Within HSE06-D3//r2SCAN+rVV10, GeF4 adsorbed on the α-cristobalite SiO2 (101) surface (4.9 single silanols nm⁻²) (undissociated, 0.61 molecules/nm²) (remark: the same calculation in r2SCAN+rVV10 missed its lab check; at best metastable, as a reacted form is lower in r2SCAN+rVV10) is found to have an adsorption energy, negative when adsorption is favourable of -0.55 eV.